Computed values

C3Hf2Ta2 [C2/m], (0 0 1) face, t_film = 10.6 Å by rev-vdW-DF2 -> electronic density of states near the Fermi level (within about 0.2 eV) 0.516 states/eV per atom
Mo3Nb [R-3m], (0001) face, t_film = 3.7 Å by optB88-vdW -> electronic density of states near the Fermi level (within about 0.2 eV) 0.958 states/eV per atom
Ba8Pt3Pd2 [C2/m], (110) surface, 15.3 Å film by BEEF-vdW -> electronic density of states near the Fermi level (within about 0.2 eV) 0.556 states/eV per atom
CNNb2 [P3m1], (11-20) face, t_film = 7.7 Å by WC -> electronic density of states near the Fermi level (within about 0.2 eV) 0.477 states/eV per atom
BaH4Ti [R-3m], (11-20) face, t_film = 5.2 Å by DFT-PBEsol -> electronic density of states near the Fermi level (within about 0.2 eV) 0.472 states/eV per atom
AlAu [P4/nmm], (0 0 1) face, t_film = 15.8 Å by DFT (LDA) -> electronic density of states near the Fermi level (within about 0.2 eV) 0.248 states/eV per atom
PSU [P4/nmm], (1 0 0) face, t_film = 5.6 Å by PBEsol+SOC -> electronic density of states near the Fermi level (within about 0.2 eV) 1.634 states/eV per atom, highest spin magnetic moment among all atomic sites 1.680 μB, maximum absolute site-resolved orbital moment m_orb 1.807 μB
SrScHfPt2 [I-4m2], (100) surface, 9.1 Å film by DFT-r2SCAN -> electronic density of states near the Fermi level (within about 0.2 eV) 1.062 states/eV per atom
Hf2Te8TiZr [C2/m], 2D sheet, thickness 1 layer by rVV10 -> electronic density of states near the Fermi level (within about 0.2 eV) 0.338 states/eV per atom
MoAl [Fd-3m], (110) surface, 6.5 Å film by HSEsol -> electronic density of states near the Fermi level (within about 0.2 eV) 0.460 states/eV per atom
PtPd3 [P-6m2], (11-20) surface, 4.1 Å film by DFT-HSE06 -> electronic density of states near the Fermi level (within about 0.2 eV) 1.221 states/eV per atom
MgTi [P4/nmm], (101) surface, 8.2 Å film by DFT-r2SCAN -> electronic density of states near the Fermi level (within about 0.2 eV) 0.873 states/eV per atom
Ni3Rh2 [Immm], (0 0 1) face, t_film = 12.8 Å by DFT-HSE06 -> electronic density of states near the Fermi level (within about 0.2 eV) 0.381 states/eV per atom, spin polarisation of the electronic states near the Fermi level -48.37 %, highest spin magnetic moment among all atomic sites 1.268 μB
MoReS3Se [Cm], 2D sheet, thickness of 3 layers by optB88-vdW -> electronic density of states near the Fermi level (within about 0.2 eV) 0.507 states/eV per atom
MgNiSi [Pnma], (0 1 0) face, t_film = 4.0 Å by DFT-r2SCAN -> electronic density of states near the Fermi level (within about 0.2 eV) 0.465 states/eV per atom
Al2HfTi2 [P4/mbm], (1 0 0) face, t_film = 3.7 Å by optB88-vdW -> electronic density of states near the Fermi level (within about 0.2 eV) 1.350 states/eV per atom
Al5Ti [C2/m], (1 0 0) face, t_film = 11.7 Å by DFT-HSE06 -> electronic density of states near the Fermi level (within about 0.2 eV) 0.471 states/eV per atom
CoFe2Ni [R3m] by DFT-PBEsol -> electronic density of states near the Fermi level (within about 0.2 eV) 1.337 states/eV per atom, Fermi-surface average of v_F 2.159 10⁵ m/s, spin polarisation of the electronic states near the Fermi level -36.79 %, highest spin magnetic moment among all atomic sites 2.458 μB
IrCo4Ni3 [P3m1], (11-20) surface, 5.1 Å film by DFT-r2SCAN -> electronic density of states near the Fermi level (within about 0.2 eV) 0.904 states/eV per atom, spin polarisation of the electronic states near the Fermi level -66.23 %, highest spin magnetic moment among all atomic sites 2.124 μB
OsAl, (110) film, about 11 Å thick, with Fe for the outermost Os by DFT (LDA) -> electronic density of states near the Fermi level (within about 0.2 eV) 0.909 states/eV per atom, spin polarisation of the electronic states near the Fermi level -30.54 %, highest spin magnetic moment among all atomic sites 2.132 μB
Ti2TaNbC4 [P4mm], (110) surface, 8.8 Å film by DFT-HSE06 -> electronic density of states near the Fermi level (within about 0.2 eV) 0.161 states/eV per atom
C4MoSi2Ta [P3m1], (11-20) face, t_film = 4.7 Å by r2SCAN+SOC -> electronic density of states near the Fermi level (within about 0.2 eV) 0.245 states/eV per atom
CoPd4Al5 [P4/mmm], (101) surface, 8.7 Å film by DFT-PBEsol -> electronic density of states near the Fermi level (within about 0.2 eV) 0.452 states/eV per atom, spin polarisation of the electronic states near the Fermi level 2.87 %, highest spin magnetic moment among all atomic sites 0.302 μB
Fe2Ga3 [P-3m1], (0001) surface, 4.9 Å film by DFT-r2SCAN -> electronic density of states near the Fermi level (within about 0.2 eV) 0.641 states/eV per atom, spin polarisation of the electronic states near the Fermi level -63.92 %, highest spin magnetic moment among all atomic sites 2.284 μB
AgCl6InK [C2] by DFT (LDA) -> electronic density of states near the Fermi level (within about 0.2 eV) 0.603 states/eV per atom
BaPdZn2 [R3m], (11-20) face, t_film = 8.8 Å by DFT-PBEsol -> electronic density of states near the Fermi level (within about 0.2 eV) 0.606 states/eV per atom
Ta5Sn, (010) film, about 14 Å thick ({110} on the underlying cubic axes), with V for the outermost Ta by DFT-HSE06 -> electronic density of states near the Fermi level (within about 0.2 eV) 0.430 states/eV per atom, spin polarisation of the electronic states near the Fermi level -18.71 %, highest spin magnetic moment among all atomic sites 2.666 μB
Ag4AlSc5 [P4/mmm] by r2SCAN+D3(BJ) -> electronic density of states near the Fermi level (within about 0.2 eV) 0.642 states/eV per atom
Co3Si [Pmmn], (100) surface, 5.9 Å film by DFT-r2SCAN -> electronic density of states near the Fermi level (within about 0.2 eV) 0.736 states/eV per atom, spin polarisation of the electronic states near the Fermi level -51.50 %, highest spin magnetic moment among all atomic sites 1.700 μB
Al5Ga [P-6m2], (11-20) face, t_film = 8.5 Å by HISS+SOC (remark: doubtful) -> electronic density of states near the Fermi level (within about 0.2 eV) 0.281 states/eV per atom
Ir8Mo [I4/mmm], (1 0 0) face, t_film = 8.1 Å by SG4 -> electronic density of states near the Fermi level (within about 0.2 eV) 1.037 states/eV per atom
Sr2IrGe [Amm2] by DFT-r2SCAN -> electronic density of states near the Fermi level (within about 0.2 eV) 0.487 states/eV per atom, Fermi-surface average of v_F 4.638 10⁵ m/s